DFT results

compound, space group, functional, result
EuCr2B6, Immm, r²SCAN, mean Bader charge on europium atoms 1.35 e; mean Bader charge on chromium atoms 0.96 e; mean Bader charge on boron atoms -0.54 e
PdS2O7 (palladium(II) disulfate), P2_1/c, r²SCAN, mean Bader charge on palladium atoms 1.32 e; mean Bader charge on sulfur atoms 4.00 e; mean Bader charge on oxygen atoms -1.33 e
GeORb2SeTe, C2/m, r2SCAN+rVV10, mean Bader charge on rubidium atoms 0.81 e; mean Bader charge on germanium atoms 1.44 e; mean Bader charge on oxygen atoms -1.30 e; mean Bader charge on tellurium atoms -0.77 e; mean Bader charge on selenium atoms -1.00 e
Ba2BiGeS5, Cmc21, r2SCAN+rVV10, mean Bader charge on barium atoms 1.50 e; mean Bader charge on bismuth atoms 1.33 e; mean Bader charge on germanium atoms 1.05 e; mean Bader charge on sulfur atoms -1.08 e